Within rev-vdW-DF2, α-ditantalum carbide (10-10) (film 5.4 angstroms in thickness) is found to have a DOS within ~0.2 eV of E$_{F}$ of 0.969 states/eV per atom.
ordered K$_{0.5}$Li$_{0.5}$TaO$_{3}$ (space group R3) was studied in r²SCAN, where its computed band-gap energy equals 3.42 eV.
A (11-20)-oriented surface of SiC (carborundum) (space group R-3m) (film 7.7 angstroms in thickness) was studied in r²SCAN, where its work function Φ equals 4.95 eV. In experiments on SiC (hexagonal (listed as wurtzite), P63mc), the work function is 4.4 eV.
Within rev-vdW-DF2, Ta2NbN3 (space group P-6) is found to have a formation energy from the elements of -1.40 eV atom⁻¹.
Within HSE, WZ aluminium arsenide (10-10) (film 13.9 angstroms in thickness) is found to have a computed minimum vertical band gap of 2.383 eV. As measured, bulk AlAs (zincblende, F-43m) has a smallest direct gap of 3.02 eV (300 K).
Within PET-OMat-S (machine-learned potential), the neutral Cu vacancy in L11 NiCu (Cu-rich limit, 32-atom supercell) is found to have a formation enthalpy of 1.36 eV.
Within GGA-PBE, alpha-calcium pentafluoroaluminate (space group C2/c) is found to have a computed maximum gap around the Fermi energy of 7.221 eV and a computed energy of the lowest unoccupied state relative to the highest occupied state of 7.221 eV.
Within MACE-MPA-0 (machine-learned potential), Ni$_{2}$CuZn$_{3}$ intermetallic (space group P4/mmm) is found to have a G$_{Hill}$ of 48.35 GPa, a Young's modulus (Voigt–Reuss–Hill average) of 129.3 GPa, a second-order elastic constant C$_{11}$ of 191.4 GPa, a second-order elastic constant C$_{12}$ of 75.69 GPa, a second-order elastic constant C$_{13}$ of 126.1 GPa and a second-order elastic constant C$_{33}$ of 153.9 GPa.
A C-on-N substitution in ordered Ta$_{0.5}$Nb$_{0.5}$N (space group P-6) (1 in every 18 substituted) was studied in r²SCAN, where its DOS within ~0.4 eV of E$_{F}$ equals 0.090 states/eV per atom.
Within DFT-LDA, the (11-20) surface of GaAlAsSb (space group P3m1) (6.2 Å film) is found to have an electron affinity of 4.85 eV.
Within GGA-PBE, the neutral Bi vacancy in BiCu intermetallic (space group P6$_{3}$/mmc) (Bi-rich limit, 32-atom supercell) (remark: doubtful) is found to have a formation enthalpy of 1.01 eV.
A Se-on-Br substitution in ordered KBr$_{0.75}$Cl$_{0.25}$ (space group Pm-3m) (1 in every 12 substituted) was studied in HSE06+D3(BJ), where its computed maximum gap around the Fermi energy equals 2.896 eV, its computed energy of the lowest unoccupied state relative to the highest occupied state equals 1.636 eV, its net μ$_{spin}$ per cell equals 1 μ_B and its largest local spin magnetic moment μ$_{spin}$ equals 0.513 μ_B.
ordered Hg$_{0.5}$Zn$_{0.5}$Te (11-20) (space group R3m) (film 4.4 angstroms in thickness) was studied in GGA-PBEsol, where its ionization potential (IP) equals 5.22 eV.
the barium ruthenium phosphide BaRu$_{2}$P$_{2}$ (space group I4/mmm) was studied in GGA-PBE (remark: doubtful: it includes the strain energy of another functional's geometry), where its formation energy from the elements equals -0.94 eV atom⁻¹.
A Si-on-Ga substitution in CdGa$_{2}$ intermetallic (space group P-3m1) (1 in every 18 substituted) was studied in vdW-DF (remark: doubtful: it includes the strain energy of another functional's geometry), where its substitution energy equals 0.91 eV.
the hafnium titanium carbide HfTi$_{2}$C$_{3}$ (space group P-3m1) was studied in MACE-MPA-0 (machine-learned potential) (remark: without LO-TO splitting), where its maximum zone-center phonon frequency (no LO-TO splitting) equals 644 cm^-1.